DFT results

| crystal | space group | functional | heat of formation [eV per atom] |
|---|---|---|---|
| Al1 Ga1 N3 Y1 | P1 | GGA-PBEsol | -1.23 |